Simulation summary

With HSE06, we obtain for tetragonal AsGaIn2Sb2 in P-4m2 (pressure: 2 GPa) a mean atomic volume of 29.7 Å3/atom.

Calculations on orthorhombic La2Ru2Zn in Immm with LDA yield an electronic density of states near the Fermi level (within about 0.2 eV) of 0.625 states/eV per atom.

With PBEsol on HSE06 bands + SOC, we obtain for rhombohedral B2PSb in R3m ((11-20)-plane biaxial strain: +1.5%) an orientation-averaged electron mobility at room temperature of 681.5 cm²/Vs, an average electron mobility in the strained plane at room temperature of 755.6 cm²/Vs and an electron mobility μ⊥ (perpendicular to the strained plane, T = 300 K) of 533.4 cm²/Vs.

With r²SCAN, we obtain for tetragonal CuGeS4Sc in I-4 a c33 of 56.30 GPa, a c44 of 22.50 GPa, a Voigt-Reuss-Hill Poisson ratio ν_VRH of 0.356, a longitudinal sound speed in the polycrystalline material of 4.266 km/s, a transverse sound velocity vt of the polycrystalline aggregate of 2.017 km/s and a Debye temperature derived from elastic moduli of 238.8 K.

Calculations on trigonal LaPd2Sb2Sr in P-3m1 with PBEsol+U yield a mean atomic volume of 25.6 Å3/atom.

Calculations on tetragonal AgAlGeS4 in I-4 with TM yield an electron band mass of 0.68 m0.

Calculations on cubic CaCs2F6Mg in Fm-3m with MVS yield an electron band mass of 0.43 m0.

With SevenNet-0 (machine-learned potential), we obtain for tetragonal Mn2PdSc3 in P4/mmm (remark: doubtful: it relaxed to a cell whose proportions differ from the given one's by over 8%) a ΔHf of -0.33 eV atom⁻¹.